Relaxed structures from a DFT study of a Ge dangling bond (backed by three Ge) near the interface of HfO2 on Ge(001)

They can include metastable forms and reference structures, such as a clean host or a free molecule. Learned potentials proposed many of the starting structures, and made any amorphous part.

A reaction's end (Ge88H6Hf37O86), relaxed in r2SCAN:
217
Lattice="11.3521 0 0 0 11.3521 0 -0.0988 -0.4446 27.7928" pbc="T T T"
Ge 11.086 8.842 0.41
Ge 0.414 2.499 0.479
Ge 8.195 5.545 0.518
Ge 5.895 7.982 0.486
Ge 2.705 0.07 0.594
Ge 8.772 0.031 0.661
Ge 5.147 3.281 0.67
Ge 3.342 5.051 0.676
Ge 9.852 7.062 1.658
Ge 7.114 9.824 1.709
Ge 4.241 1.404 1.929
Ge 1.32 9.929 1.946
Ge 10.121 1.444 2.047
Ge 1.503 4.126 1.961
Ge 6.972 4.135 2.047
Ge 4.245 6.936 1.956
Ge 11.313 5.639 3.153
Ge 8.509 8.439 3.238
Ge 5.694 11.245 3.198
Ge 2.792 8.444 3.259
Ge 8.527 2.776 3.357
Ge 2.814 2.697 3.452
Ge 5.671 5.629 3.471
Ge 0.027 11.29 3.492
Ge 7.104 1.279 4.694
Ge 9.938 4.256 4.715
Ge 1.381 6.998 4.664
Ge 4.254 9.867 4.679
Ge 4.241 4.157 4.806
Ge 7.116 7.079 4.774
Ge 9.893 9.823 4.753
Ge 1.433 1.337 4.899
Ge 5.699 2.717 6.14
Ge 2.795 5.601 6.133
Ge -0.013 8.401 6.127
Ge 8.49 -0.098 6.159
Ge 11.328 2.81 6.189
Ge 8.524 5.646 6.173
Ge 5.659 8.472 6.157
Ge 2.879 11.245 6.211
Ge 7.098 4.171 7.549
Ge 4.214 7.024 7.547
Ge 4.301 1.332 7.61
Ge 9.898 1.348 7.572
Ge 1.418 4.212 7.603
Ge 9.944 7.029 7.615
Ge 1.406 9.808 7.56
Ge 7.087 9.867 7.6
Ge 5.638 5.584 8.943
Ge -0.018 -0.105 8.954
Ge 5.696 -0.086 9.035
Ge 2.857 2.773 8.989
Ge 8.51 2.786 9
Ge 0.001 5.607 9.027
Ge 2.795 8.402 9.003
Ge 8.529 8.472 9.018
Ge 1.407 1.319 10.334
Ge 7.069 7.01 10.333
Ge 7.116 1.358 10.425
Ge 4.243 4.207 10.447
Ge 9.967 4.167 10.433
Ge 4.228 9.827 10.38
Ge 1.367 7.031 10.482
Ge 9.954 9.881 10.488
Ge 8.531 5.663 11.748
Ge 2.801 -0.087 11.75
Ge 0.034 2.679 11.818
Ge 5.684 2.757 11.828
Ge 5.628 8.376 11.76
Ge 8.579 0.024 11.885
Ge 2.742 5.568 11.879
Ge -0.001 8.461 11.976
Ge 7.287 4.086 13.137
Ge 7.051 9.903 13.069
Ge 4.159 1.36 13.168
Ge 4.193 6.97 13.237
Ge 1.324 4.139 13.309
Ge 1.481 9.925 13.338
Ge 10.047 1.342 13.42
Ge 9.893 6.993 13.354
Ge 5.893 5.629 14.3
Ge 5.504 -0.185 14.435
Ge 10.814 5.09 14.548
Ge 8.184 8.353 14.543
Ge 9.122 3.285 14.613
Ge 3.18 8.728 14.627
Ge 2.621 2.54 14.68
O 6.757 7.213 14.7
Ge 0.264 0.079 14.904
O 4.379 9.993 15.233
O 1.478 1.339 15.525
H 6.315 0.474 15.567
O 5.835 5.184 16.014
H 11.262 5.346 15.974
O 3.534 2.847 16.117
O 2.568 8.454 16.224
O 8.708 2.997 16.319
O 7.98 8.801 16.252
O 10.873 10.791 16.332
O 2.983 5.63 16.353
O 8.446 5.919 16.668
Hf 6.556 7.101 16.855
O -0.013 7.907 17.015
O 4.934 8.052 17.189
O 4.302 0.529 17.329
Hf 1.808 6.897 17.426
O 8.057 0.485 17.48
O 5.761 3.014 17.499
Hf 7.474 4.165 17.466
Hf 3.963 4.397 17.543
O 2.056 10.641 17.532
Hf 3.993 9.797 17.557
Hf 2.402 1.304 17.714
O 0.234 5.639 17.919
Hf 6.184 1.09 17.954
Hf 0.224 9.706 18.037
O 2.176 3.327 18.1
Hf 9.802 6.71 18.19
Hf 8.146 9.81 18.151
O 6.082 10.265 18.192
O 5.809 5.61 18.36
Hf 9.709 1.544 18.497
O 7.58 7.694 18.522
O 0.475 1.201 18.569
O 9.833 8.612 18.838
O 9.835 10.89 18.836
O 2.781 5.672 18.89
O 1.846 8.325 18.891
O 8.01 2.695 18.973
O 10.434 3.468 18.963
O 8.295 5.239 18.966
Hf 0.878 4.264 19.287
O 3.93 9.88 19.571
O 2.863 1.119 19.746
O 5.732 0.961 19.854
O 4.228 3.753 19.859
Hf 6.756 6.424 19.931
O 0.561 10.211 20.059
O 7.73 10.176 20.128
O 10.21 6.13 20.172
Hf 9.041 4.01 20.465
O 5.944 8.152 20.507
O 10.057 1.368 20.598
Hf 5.725 10.231 20.57
Hf 0.975 0.855 20.656
Hf 2.4 9.095 20.749
O 1.238 2.874 20.82
Hf 3.385 5.428 20.845
Hf 4.412 2.08 20.887
Hf 9.566 10.391 20.95
O 1.228 5.444 21.008
O 7.827 5.423 21.335
O 3.331 7.353 21.327
O 5.348 5.774 21.474
O 10.441 3.918 21.907
Hf 10.967 6.744 21.927
O 9.533 8.576 21.898
O 4.165 9.544 22.033
O 2.008 10.839 21.98
O 8.048 3.005 22.055
O 0.888 8.317 22.129
O 5.423 0.319 22.214
O 10.896 -0.134 22.358
O 8.362 0.136 22.356
Hf 5.152 7.756 22.4
O 3.204 1.748 22.471
O 5.332 3.137 22.491
O 3.03 4.393 22.534
Hf 1.003 3.891 22.623
Hf 9.663 1.833 22.733
O 6.743 9.214 22.718
Hf 6.761 4.488 22.77
Hf 3.641 -0.126 23.287
O 9.527 6.439 23.348
O 0.351 2.047 23.383
O 6.763 6.696 23.374
Hf 0.592 9.874 23.444
O 0.628 5.721 23.523
Hf 8.377 8.206 23.639
Hf 6.802 -0.189 23.726
Hf 3.852 3.202 23.969
O 4.589 7.478 24.326
O 2.43 9.865 24.292
O 9.559 3.408 24.419
O 10.327 9.056 24.433
O 9.296 0.98 24.612
O 4.994 10.417 24.606
O 6.728 1.62 24.743
O 1.866 3.691 24.665
O 7.39 4.539 24.729
O 4.893 4.722 24.765
O 3.107 1.393 24.915
O 7.97 9.89 24.888
O 0.293 -0.146 25.131
Hf 9.377 5.386 25.057
Hf 1.132 1.719 25.231
Hf 6.082 6.305 25.288
Hf 1.446 5.726 25.439
O 8.127 7.002 25.462
Hf 3.669 8.868 25.545
Hf 8.266 2.449 25.626
Hf 9.716 10.631 25.584
O 2.173 7.525 25.68
O 11 5.74 26.167
O 11.187 2.476 26.645
O 5.24 7.825 26.643
O 2.606 4.96 26.912
H 0.312 8.049 26.886
O 8.527 0.599 26.991
H 5.52 2.479 27.042
O 8.637 4.121 26.951
H 5.488 -0.345 27.154
H 6.133 0.028 27.151
O 3.363 9.949 27.225
O 1.571 0.895 27.582
O 6.703 6.065 27.607
O 9.871 9.78 27.581

A reaction's end (Ge88H6Hf37O86), relaxed in r2SCAN:
217
Lattice="11.3521 0 0 0 11.3521 0 -0.0988 -0.4446 27.7928" pbc="T T T"
Ge 11.086 8.843 0.412
Ge 0.411 2.501 0.479
Ge 8.192 5.545 0.516
Ge 5.891 7.983 0.485
Ge 2.698 0.068 0.592
Ge 8.773 0.033 0.656
Ge 5.144 3.284 0.669
Ge 3.338 5.052 0.679
Ge 9.851 7.062 1.657
Ge 7.112 9.825 1.706
Ge 4.238 1.402 1.923
Ge 10.118 1.446 2.047
Ge 1.5 4.126 1.962
Ge 6.969 4.136 2.047
Ge 4.242 6.938 1.957
Ge 1.315 9.932 1.951
Ge 11.31 5.64 3.153
Ge 8.508 8.441 3.236
Ge 5.691 11.246 3.196
Ge 2.789 8.446 3.26
Ge 2.813 2.695 3.45
Ge 8.524 2.777 3.356
Ge 5.669 5.631 3.471
Ge 0.022 11.292 3.495
Ge 7.102 1.28 4.694
Ge 9.936 4.257 4.715
Ge 1.379 6.999 4.664
Ge 4.252 9.869 4.679
Ge 4.239 4.157 4.804
Ge 7.114 7.081 4.773
Ge 9.889 9.824 4.754
Ge 1.431 1.338 4.9
Ge 5.696 2.718 6.139
Ge 2.793 5.601 6.132
Ge -0.016 8.402 6.127
Ge 8.487 -0.097 6.159
Ge 11.326 2.812 6.189
Ge 8.522 5.648 6.172
Ge 5.657 8.474 6.157
Ge 2.877 11.246 6.211
Ge 7.096 4.172 7.548
Ge 4.212 7.025 7.546
Ge 4.299 1.334 7.609
Ge 9.896 1.349 7.571
Ge 1.417 4.213 7.603
Ge 9.943 7.031 7.614
Ge 1.404 9.809 7.56
Ge 7.085 9.868 7.6
Ge 5.637 5.585 8.943
Ge -0.02 -0.103 8.953
Ge 5.695 -0.085 9.035
Ge 2.855 2.774 8.989
Ge 8.509 2.788 8.999
Ge 0 5.609 9.026
Ge 2.794 8.403 9.002
Ge 8.528 8.474 9.018
Ge 1.406 1.32 10.333
Ge 7.068 7.012 10.332
Ge 7.115 1.36 10.424
Ge 4.241 4.209 10.446
Ge 9.966 4.168 10.432
Ge 4.226 9.828 10.38
Ge 1.366 7.033 10.482
Ge 9.953 9.883 10.487
Ge 2.801 -0.086 11.75
Ge 8.53 5.665 11.747
Ge 0.034 2.68 11.817
Ge 5.683 2.759 11.827
Ge 5.627 8.378 11.759
Ge 8.579 0.025 11.884
Ge 2.741 5.57 11.879
Ge -0.001 8.463 11.976
Ge 7.286 4.088 13.136
Ge 7.05 9.905 13.069
Ge 4.159 1.361 13.167
Ge 4.192 6.972 13.237
Ge 1.324 4.14 13.308
Ge 1.482 9.926 13.338
Ge 10.047 1.344 13.42
Ge 9.893 6.995 13.353
Ge 5.893 5.63 14.299
Ge 5.504 -0.183 14.435
Ge 10.814 5.092 14.547
Ge 8.184 8.354 14.542
Ge 9.121 3.286 14.611
Ge 3.181 8.729 14.628
Ge 2.621 2.542 14.68
O 6.758 7.214 14.7
Ge 0.266 0.08 14.903
O 4.379 9.995 15.233
O 1.479 1.34 15.525
H 6.315 0.476 15.566
O 5.837 5.186 16.013
H 11.262 5.347 15.973
O 3.535 2.848 16.117
O 2.57 8.456 16.226
O 8.707 2.998 16.316
O 7.982 8.802 16.25
O 10.875 10.791 16.331
O 2.986 5.631 16.354
O 8.448 5.921 16.667
Hf 6.558 7.102 16.854
O -0.012 7.908 17.017
O 4.936 8.054 17.189
O 4.305 0.531 17.33
Hf 1.811 6.899 17.426
O 8.059 0.487 17.48
O 5.762 3.016 17.5
Hf 7.475 4.166 17.464
Hf 3.965 4.398 17.544
O 2.059 10.642 17.534
Hf 3.996 9.799 17.559
Hf 2.404 1.306 17.714
O 0.236 5.64 17.918
Hf 6.186 1.092 17.956
Hf 0.226 9.707 18.037
O 2.179 3.328 18.101
Hf 8.148 9.811 18.149
Hf 9.804 6.711 18.19
O 6.084 10.267 18.193
O 5.811 5.611 18.359
Hf 9.712 1.544 18.497
O 7.582 7.696 18.52
O 0.478 1.201 18.568
O 9.835 8.612 18.841
O 9.838 10.89 18.832
O 2.783 5.673 18.89
O 1.849 8.326 18.892
O 8.012 2.697 18.971
O 10.436 3.468 18.962
O 8.297 5.24 18.965
Hf 0.88 4.266 19.288
O 3.934 9.881 19.574
O 2.865 1.12 19.747
O 5.735 0.962 19.856
O 4.23 3.754 19.861
Hf 6.758 6.426 19.93
O 0.561 10.211 20.06
O 7.734 10.176 20.127
O 10.213 6.127 20.172
Hf 9.043 4.012 20.463
O 5.947 8.154 20.507
O 10.059 1.367 20.596
Hf 5.729 10.232 20.572
Hf 0.978 0.855 20.656
Hf 2.403 9.096 20.75
O 1.24 2.874 20.82
Hf 3.387 5.428 20.846
Hf 4.413 2.081 20.89
Hf 9.572 10.388 20.946
O 1.23 5.444 21.009
O 7.831 5.426 21.333
O 3.334 7.354 21.326
O 5.351 5.774 21.473
O 10.442 3.915 21.907
Hf 10.968 6.744 21.928
O 9.535 8.574 21.897
O 4.169 9.546 22.037
O 2.011 10.84 21.979
O 8.048 3.006 22.05
O 0.89 8.316 22.128
O 5.426 0.32 22.216
O 10.898 -0.134 22.357
O 8.364 0.137 22.351
Hf 5.154 7.757 22.4
O 3.206 1.747 22.474
O 5.333 3.139 22.494
O 3.032 4.393 22.535
Hf 1.005 3.89 22.622
Hf 9.664 1.835 22.731
O 6.744 9.217 22.718
Hf 6.764 4.49 22.767
Hf 3.646 -0.125 23.29
O 9.527 6.438 23.348
O 0.352 2.047 23.384
O 6.763 6.698 23.372
Hf 0.595 9.875 23.443
O 0.626 5.718 23.522
Hf 8.378 8.205 23.639
Hf 6.812 -0.186 23.722
Hf 3.854 3.204 23.972
O 4.589 7.478 24.324
O 2.434 9.864 24.288
O 9.553 3.405 24.419
O 10.33 9.055 24.431
O 9.295 0.975 24.606
O 4.999 10.428 24.621
O 6.728 1.621 24.741
O 1.866 3.69 24.665
O 7.384 4.544 24.725
O 4.886 4.724 24.778
O 3.109 1.394 24.918
O 7.973 9.889 24.887
O 0.296 -0.146 25.13
Hf 9.371 5.384 25.057
Hf 1.133 1.719 25.232
Hf 6.08 6.306 25.287
Hf 1.44 5.721 25.44
O 8.126 7.003 25.462
Hf 3.66 8.861 25.548
Hf 8.267 2.439 25.63
Hf 9.72 10.629 25.583
O 2.167 7.52 25.671
O 10.994 5.738 26.166
O 11.187 2.48 26.643
O 5.235 7.824 26.643
H 5.596 -0.221 26.776
O 8.631 4.12 26.949
O 2.596 4.96 26.917
H 0.315 8.048 26.89
O 8.544 0.605 26.988
H 5.517 2.487 27.039
O 3.321 9.93 27.22
H 5.957 -0.07 27.412
O 1.567 0.897 27.583
O 6.701 6.067 27.606
O 9.87 9.778 27.581

A reaction's end (Ge88H6Hf37O86), relaxed in r2SCAN:
217
Lattice="11.3521 0 0 0 11.3521 0 -0.0988 -0.4446 27.7928" pbc="T T T"
Ge 11.086 8.842 0.411
Ge 0.411 2.501 0.479
Ge 8.193 5.544 0.516
Ge 5.891 7.982 0.485
Ge 2.698 0.068 0.592
Ge 8.772 0.033 0.656
Ge 5.144 3.283 0.669
Ge 3.338 5.052 0.679
Ge 9.851 7.061 1.657
Ge 7.111 9.825 1.706
Ge 4.238 1.402 1.924
Ge 10.118 1.445 2.047
Ge 1.5 4.125 1.962
Ge 6.97 4.136 2.047
Ge 4.242 6.938 1.957
Ge 1.315 9.932 1.951
Ge 11.31 5.639 3.153
Ge 8.508 8.44 3.236
Ge 5.691 11.246 3.197
Ge 2.789 8.445 3.26
Ge 2.812 2.695 3.45
Ge 8.524 2.776 3.356
Ge 5.669 5.63 3.471
Ge 0.022 11.291 3.495
Ge 7.101 1.28 4.694
Ge 9.935 4.257 4.715
Ge 1.379 6.999 4.664
Ge 4.251 9.868 4.679
Ge 4.239 4.157 4.804
Ge 7.114 7.081 4.773
Ge 9.889 9.824 4.754
Ge 1.431 1.338 4.9
Ge 5.696 2.718 6.14
Ge 2.793 5.601 6.133
Ge -0.016 8.401 6.127
Ge 8.487 -0.098 6.159
Ge 11.326 2.811 6.189
Ge 8.522 5.647 6.172
Ge 5.657 8.473 6.157
Ge 2.877 11.245 6.211
Ge 7.096 4.172 7.548
Ge 4.212 7.024 7.546
Ge 4.299 1.333 7.61
Ge 9.896 1.348 7.571
Ge 1.416 4.213 7.603
Ge 9.942 7.03 7.615
Ge 1.404 9.809 7.56
Ge 7.084 9.867 7.6
Ge 5.636 5.585 8.943
Ge -0.02 -0.104 8.953
Ge 5.694 -0.085 9.036
Ge 2.855 2.774 8.989
Ge 8.508 2.787 8.999
Ge -0.001 5.608 9.027
Ge 2.793 8.402 9.003
Ge 8.527 8.473 9.018
Ge 1.406 1.32 10.333
Ge 7.067 7.011 10.332
Ge 7.115 1.359 10.424
Ge 4.241 4.208 10.446
Ge 9.966 4.168 10.432
Ge 4.226 9.827 10.38
Ge 1.366 7.032 10.482
Ge 9.953 9.882 10.487
Ge 2.8 -0.087 11.75
Ge 8.53 5.664 11.748
Ge 0.033 2.679 11.817
Ge 5.683 2.758 11.828
Ge 5.627 8.377 11.76
Ge 8.578 0.024 11.885
Ge 2.741 5.569 11.879
Ge -0.001 8.462 11.976
Ge 7.286 4.087 13.136
Ge 7.05 9.904 13.069
Ge 4.158 1.36 13.167
Ge 4.192 6.971 13.238
Ge 1.324 4.139 13.308
Ge 1.481 9.926 13.338
Ge 10.046 1.343 13.42
Ge 9.893 6.994 13.353
Ge 5.893 5.63 14.3
Ge 5.503 -0.184 14.435
Ge 10.814 5.091 14.547
Ge 8.184 8.353 14.542
Ge 9.121 3.286 14.612
Ge 3.18 8.729 14.628
Ge 2.621 2.541 14.68
O 6.758 7.213 14.7
Ge 0.265 0.08 14.904
O 4.378 9.995 15.234
O 1.478 1.339 15.525
H 6.313 0.476 15.567
O 5.836 5.185 16.014
H 11.261 5.347 15.974
O 3.534 2.847 16.117
O 2.569 8.455 16.226
O 8.707 2.997 16.317
O 7.982 8.801 16.251
O 10.875 10.79 16.331
O 2.985 5.631 16.354
O 8.447 5.919 16.667
Hf 6.557 7.101 16.854
O -0.013 7.907 17.017
O 4.936 8.053 17.189
O 4.304 0.53 17.331
Hf 1.809 6.898 17.427
O 8.058 0.486 17.48
O 5.762 3.015 17.5
Hf 7.475 4.165 17.465
Hf 3.964 4.397 17.544
O 2.058 10.641 17.534
Hf 3.995 9.798 17.56
Hf 2.403 1.305 17.714
O 0.235 5.64 17.919
Hf 6.186 1.091 17.957
Hf 0.226 9.706 18.037
O 2.177 3.327 18.101
Hf 8.147 9.81 18.15
Hf 9.803 6.711 18.191
O 6.084 10.266 18.193
O 5.81 5.61 18.36
Hf 9.711 1.544 18.497
O 7.581 7.694 18.521
O 0.477 1.201 18.568
O 9.835 8.611 18.843
O 9.837 10.889 18.832
O 2.782 5.672 18.891
O 1.848 8.325 18.892
O 8.011 2.696 18.972
O 10.435 3.468 18.963
O 8.296 5.239 18.965
Hf 0.879 4.265 19.288
O 3.933 9.88 19.574
O 2.864 1.119 19.747
O 5.734 0.961 19.856
O 4.229 3.753 19.861
Hf 6.757 6.425 19.93
O 0.561 10.21 20.06
O 7.734 10.175 20.127
O 10.211 6.127 20.173
Hf 9.042 4.011 20.464
O 5.946 8.153 20.507
O 10.059 1.366 20.596
Hf 5.729 10.231 20.572
Hf 0.977 0.854 20.657
O 1.239 2.873 20.82
Hf 3.386 5.428 20.846
Hf 2.402 9.095 20.75
Hf 4.412 2.08 20.889
Hf 9.572 10.387 20.946
O 1.229 5.443 21.009
O 7.829 5.425 21.334
O 3.333 7.353 21.327
O 5.35 5.773 21.474
O 10.441 3.913 21.907
Hf 10.967 6.743 21.928
O 9.534 8.573 21.898
O 4.168 9.545 22.037
O 2.011 10.84 21.98
O 8.047 3.004 22.052
O 0.89 8.316 22.129
O 5.425 0.319 22.217
O 10.897 -0.135 22.357
O 8.363 0.136 22.351
Hf 5.153 7.756 22.4
O 3.206 1.746 22.474
O 5.332 3.138 22.493
O 3.031 4.392 22.535
Hf 1.004 3.889 22.623
Hf 9.664 1.834 22.731
O 6.743 9.216 22.718
Hf 6.763 4.488 22.768
Hf 3.645 -0.126 23.291
O 9.527 6.437 23.348
O 0.351 2.046 23.384
O 6.763 6.697 23.373
Hf 0.595 9.874 23.443
O 0.625 5.717 23.523
Hf 8.378 8.204 23.639
Hf 6.812 -0.186 23.722
Hf 3.853 3.203 23.971
O 4.589 7.478 24.325
O 2.433 9.864 24.289
O 9.554 3.404 24.419
O 10.329 9.055 24.431
O 9.293 0.975 24.606
O 4.999 10.427 24.621
O 6.728 1.621 24.74
O 1.866 3.689 24.666
O 7.386 4.543 24.726
O 4.888 4.723 24.773
O 3.109 1.393 24.918
O 7.972 9.888 24.887
O 0.295 -0.147 25.13
Hf 9.372 5.383 25.057
Hf 1.133 1.718 25.232
Hf 6.081 6.305 25.287
Hf 1.44 5.72 25.44
O 8.126 7.003 25.462
Hf 3.661 8.861 25.548
Hf 8.266 2.44 25.629
Hf 9.718 10.629 25.583
O 2.167 7.519 25.672
O 10.995 5.737 26.167
O 11.186 2.478 26.643
O 5.235 7.824 26.643
H 5.587 -0.226 26.781
O 8.632 4.12 26.949
O 2.599 4.96 26.916
H 0.315 8.049 26.89
O 8.542 0.604 26.988
H 5.517 2.488 27.039
O 3.323 9.93 27.221
H 5.96 -0.055 27.404
O 1.567 0.896 27.583
O 6.701 6.066 27.606
O 9.869 9.778 27.581

A reaction's end (Ge88H6Hf37O86), relaxed in r2SCAN:
217
Lattice="11.3521 0 0 0 11.3521 0 -0.0988 -0.4446 27.7928" pbc="T T T"
Ge 5.264 3.169 0.231
Ge 0.301 2.481 0.517
Ge 5.867 7.965 0.511
Ge 11.134 8.785 0.478
Ge 2.7 0.163 0.59
Ge 3.424 4.949 0.603
Ge 8.155 5.546 0.584
Ge 8.832 11.268 0.718
Ge 9.839 7.051 1.702
Ge 7.091 9.797 1.736
Ge 4.295 1.528 1.849
Ge 1.489 4.162 1.892
Ge 4.2 6.883 1.941
Ge 6.841 4.05 1.974
Ge 1.341 9.968 1.953
Ge 10.091 1.394 2.119
Ge 11.308 5.629 3.16
Ge 2.802 8.45 3.25
Ge 5.65 11.279 3.161
Ge 8.472 2.795 3.332
Ge 8.496 8.432 3.268
Ge 2.791 2.707 3.393
Ge 5.658 5.606 3.445
Ge 0.041 11.272 3.54
Ge 7.077 1.281 4.681
Ge 9.918 4.244 4.703
Ge 1.373 7.009 4.656
Ge 4.254 9.878 4.669
Ge 4.208 4.159 4.781
Ge 7.091 7.056 4.77
Ge 9.878 9.819 4.776
Ge 1.446 1.359 4.897
Ge 5.669 2.72 6.125
Ge 2.783 5.607 6.126
Ge 11.328 8.395 6.135
Ge 5.651 8.474 6.149
Ge 8.468 -0.088 6.157
Ge 11.316 2.811 6.183
Ge 8.511 5.637 6.169
Ge 2.877 11.25 6.207
Ge 7.077 4.168 7.54
Ge 4.202 7.029 7.542
Ge 4.291 1.335 7.612
Ge 9.884 1.352 7.568
Ge 1.404 4.219 7.598
Ge 9.93 7.022 7.616
Ge 1.397 9.815 7.556
Ge 7.075 9.867 7.598
Ge 5.627 5.588 8.939
Ge -0.031 -0.101 8.95
Ge 5.689 -0.083 9.036
Ge 2.844 2.778 8.987
Ge 8.494 2.789 8.996
Ge -0.011 5.608 9.03
Ge 2.785 8.408 9.001
Ge 8.517 8.472 9.018
Ge 1.393 1.325 10.332
Ge 7.057 7.009 10.337
Ge 7.108 1.361 10.428
Ge 4.234 4.212 10.447
Ge 9.951 4.17 10.433
Ge 4.219 9.831 10.379
Ge 1.357 7.035 10.48
Ge 9.943 9.884 10.487
Ge 2.794 -0.08 11.746
Ge 0.02 2.684 11.819
Ge 5.679 2.764 11.833
Ge 8.517 5.662 11.758
Ge 5.617 8.379 11.763
Ge 8.57 0.026 11.889
Ge 2.734 5.574 11.879
Ge -0.01 8.464 11.974
Ge 7.041 9.904 13.075
Ge 4.152 1.364 13.168
Ge 7.28 4.087 13.162
Ge 4.182 6.975 13.244
Ge 1.316 4.143 13.308
Ge 1.476 9.929 13.33
Ge 10.036 1.35 13.426
Ge 9.885 6.997 13.356
Ge 5.882 5.636 14.314
Ge 5.491 -0.184 14.437
Ge 8.178 8.357 14.549
Ge 9.123 3.288 14.642
Ge 10.812 5.099 14.554
Ge 3.163 8.731 14.634
Ge 2.617 2.547 14.68
O 6.753 7.216 14.722
Ge 0.265 0.085 14.888
O 4.362 9.998 15.244
O 1.475 1.343 15.529
H 6.297 0.476 15.573
O 5.82 5.198 16.035
H 11.26 5.367 15.978
O 3.506 2.854 16.14
O 2.547 8.466 16.238
O 7.98 8.803 16.265
O 10.882 10.78 16.313
O 8.73 3.003 16.363
O 2.967 5.643 16.368
O 8.433 5.923 16.698
Hf 6.55 7.111 16.869
O -0.046 7.912 17.043
O 4.928 8.065 17.202
O 4.295 0.536 17.329
Hf 1.79 6.904 17.441
O 8.039 0.502 17.478
O 5.751 3.03 17.514
Hf 7.47 4.178 17.482
Hf 3.956 4.42 17.553
Hf 3.978 9.807 17.555
O 2.047 10.663 17.553
Hf 2.398 1.331 17.7
Hf 6.169 1.105 17.955
O 0.218 5.655 17.957
Hf 0.215 9.718 18.023
O 2.18 3.348 18.13
Hf 8.139 9.826 18.146
Hf 9.782 6.73 18.232
O 6.08 10.275 18.213
O 5.794 5.625 18.382
Hf 9.693 1.569 18.487
O 7.585 7.699 18.54
O 0.473 1.242 18.567
O 9.844 10.908 18.781
O 2.779 5.695 18.905
O 1.84 8.344 18.893
O 9.83 8.635 18.902
O 7.993 2.699 19
O 10.41 3.483 18.996
O 8.277 5.239 18.996
Hf 0.859 4.265 19.305
O 3.935 9.894 19.57
O 2.864 1.145 19.748
O 5.722 0.977 19.857
O 4.226 3.777 19.903
Hf 6.745 6.429 19.952
O 0.529 10.227 20.059
O 7.752 10.208 20.126
O 10.182 6.135 20.205
Hf 9.004 3.997 20.499
O 5.962 8.173 20.527
Hf 0.981 0.875 20.641
O 10.043 1.354 20.591
Hf 5.739 10.253 20.558
Hf 2.402 9.12 20.738
Hf 4.411 2.094 20.904
O 1.221 2.884 20.851
Hf 3.361 5.447 20.86
Hf 9.619 10.373 20.897
O 1.204 5.451 21.017
O 3.321 7.38 21.33
O 7.795 5.407 21.358
O 5.322 5.794 21.503
O 10.413 3.875 21.935
Hf 10.973 6.767 21.934
O 9.543 8.579 21.887
O 4.183 9.58 22.026
O 2.019 10.861 21.961
O 8.03 2.999 22.128
O 0.899 8.336 22.116
O 5.444 0.355 22.226
O 10.901 -0.135 22.346
O 8.371 0.141 22.355
Hf 5.13 7.782 22.4
O 3.194 1.77 22.483
O 5.322 3.123 22.552
O 2.985 4.419 22.558
Hf 9.659 1.803 22.735
Hf 0.957 3.887 22.656
O 6.746 9.278 22.715
Hf 6.732 4.512 22.822
Hf 3.662 -0.099 23.283
O 9.525 6.445 23.342
O 0.344 2.03 23.428
O 6.768 6.783 23.352
Hf 0.62 9.888 23.43
O 0.616 5.732 23.529
Hf 8.392 8.208 23.618
Hf 6.843 -0.25 23.693
Hf 3.808 3.259 23.975
O 4.598 7.535 24.331
O 2.467 9.874 24.257
O 10.373 9.025 24.417
O 9.606 3.43 24.503
O 9.346 0.923 24.609
O 5.03 10.509 24.629
O 1.81 3.691 24.71
O 7.403 4.693 24.716
O 4.916 4.774 24.694
O 3.091 1.412 24.921
O 8.007 9.877 24.88
O 6.893 1.577 25.045
O 0.329 -0.172 25.141
Hf 9.355 5.443 25.076
Hf 1.13 1.699 25.274
Hf 6.107 6.364 25.288
Hf 1.433 5.751 25.456
O 8.144 7.086 25.459
Hf 3.641 8.881 25.576
Hf 9.765 10.553 25.606
H 6.138 1.64 25.651
O 2.155 7.562 25.669
Hf 8.735 2.382 25.911
O 10.995 5.741 26.188
O 10.896 2.307 26.656
O 5.22 7.856 26.666
H 5.68 10.899 26.84
O 2.612 5.014 26.897
O 8.65 0.499 27.046
O 8.676 4.168 26.992
H 0.381 7.974 26.973
O 3.265 10.027 27.174
H 6.055 -0.152 27.41
O 1.518 0.989 27.544
O 6.723 6.096 27.585
O 9.909 9.686 27.595
